{"compound": "clean (111) surface of iridium", "system": "surface Ir atom (bonded to 9 Ir, and to Cl of the adsorbate; 0.1 Å above the adsorbate-free surface's top heavy atom) beside intact adsorbed SiMe3Cl, 0.98 nm⁻² coverage", "method": "r²SCAN+rVV10", "remark": "at best metastable, as a reacted form is lower", "minimum Ir–Ir bond length [angstrom]": 2.71, "max. Ir-Ir bond distance [angstrom]": 2.74, "Ir–Cl bond length to the adsorbate [angstrom]": 2.58}